First-principles data

compound	system	theory	remark	result
substitutional Ru on Al sites at the RuAl(110)/O-terminated α-quartz SiO2(0001) coincidence interface	one antisite atom per 1.26 nm², 10:6 coincidence of surface cells, 0° rotation, SiO2 strained by 1.1% and -1%	r²SCAN	this method missed its lab check; an idealized interface, with no sites tried inside the SiO2; the partner has distorted; the host has moments that may be an artifact; the interface was relaxed in a higher electronic state; the conductor would break within itself first; the fracture surfaces are metastable; the bare oxygen-rich face may have a lower form	Rice–Wang ΔW_sep per antisite atom (RuAl fracture surface, < 0 embrittling) -0.35 eV; ΔW_sep per area (antisite on the RuAl fracture surface) -0.04 J/m^2
Al substituting for Cu at the coincidence interface of Al-terminated θ-CuAl2(001) with Ta-terminated WC-type TaN(0001)	one antisite atom per 1.08 nm², matched at 3:15 surface cells, rotated by 15°, TaN strained by 0.1% and -3.7%	RPBE	the same calculation in r2SCAN missed its lab check; an idealized interface, with no sites tried inside the TaN; the fracture surfaces are metastable; may depend strongly on the coverage; the conductor would break within itself first	Rice–Wang ΔW_sep per antisite atom (CuAl2 fracture surface, < 0 embrittling) -0.45 eV